Computed values

SevenNet-0 (machine-learned potential) run on Pd8Sc in I4/mmm finished: lowest optical-branch frequency at the BZ center (negative for an imaginary mode) = 82.31 cm⁻¹
DFT (LDA) run on Ti2SiPTe2 in P-4m2 finished: lowest optical-branch frequency at the BZ center (negative for an imaginary mode) = 74.03 cm⁻¹
PET-OMAD-S (machine-learned potential) run on MgTl2P2 in P63/mmc finished: lowest optical-branch frequency at the BZ center (negative for an imaginary mode) = 16.39 cm⁻¹
PET-OMat-S (machine-learned potential) run on Ru2Co5Ni3 in P3m1 finished: lowest optical-branch frequency at the BZ center (negative for an imaginary mode) = 46.01 cm⁻¹
DFT (PBEsol) run on Ir3PuB2 in P6/mmm finished: lowest optical-branch frequency at the BZ center (negative for an imaginary mode) = 87.83 cm⁻¹
DFT (PBEsol) run on Ni2Mo3W3 in P4mm finished: lowest optical-branch frequency at the BZ center (negative for an imaginary mode) = 118.4 cm⁻¹
EAM (force field) run on Cu2Ni3Co in P-3m1 finished: lowest optical-branch frequency at the BZ center (negative for an imaginary mode) = 111.2 cm⁻¹
SevenNet-0 (machine-learned potential) run on Bi2ZnSr3O9 in P-3m1 finished: lowest optical-branch frequency at the BZ center (negative for an imaginary mode) = -162.0 cm⁻¹
DFT (r2SCAN) run on Re3P in I-4 finished: lowest optical-branch frequency at the BZ center (negative for an imaginary mode) = 35.41 cm⁻¹
PET-OMat-S (machine-learned potential) run on CoRu5Nb2 in Pmmm finished: lowest optical-branch frequency at the BZ center (negative for an imaginary mode) = 123.6 cm⁻¹
r2SCAN+D3(BJ) run on C8H7BrO2Ru in P-1, P = 4 GPa finished: lowest optical-branch frequency at the BZ center (negative for an imaginary mode) = 58.60 cm⁻¹
HSE06+D3(BJ) run on TaVCTe2 in P3m1 finished: lowest optical-branch frequency at the BZ center (negative for an imaginary mode) = 89.08 cm⁻¹
hybrid DFT (HSE06) run on InPb2 in I4/mmm finished: lowest optical-branch frequency at the BZ center (negative for an imaginary mode) = 31.89 cm⁻¹
MACE-MPA-0 (machine-learned potential) run on Mn2YP2 in I4/mmm finished: lowest optical-branch frequency at the BZ center (negative for an imaginary mode) = 139.4 cm⁻¹
DFT (r2SCAN) run on Ag2Ba in P6/mmm finished: lowest optical-branch frequency at the BZ center (negative for an imaginary mode) = 68.50 cm⁻¹
MACE-MPA-0 (machine-learned potential) run on PtCu5Al6 in Cmmm (remark: doubtful: it relaxed to a cell whose proportions differ from the given one's by over 8%) finished: lowest optical-branch frequency at the BZ center (negative for an imaginary mode) = -65.72 cm⁻¹